gas-phase reaction of MoCl₄ with H₂S giving the oxidative-addition product MoH(SH)Cl₄ / ωB97X-D3(BJ) / Hirshfeld charge of Mo in the first reactant: 0.61 e / R_S–H (reacting bond in reactant 2): 1.34 angstrom / BO_Mayer(S–H) of the reacting bond in reactant 2: 0.99 / Hirshfeld partial charge on the S atom of the second reactant: -0.13 e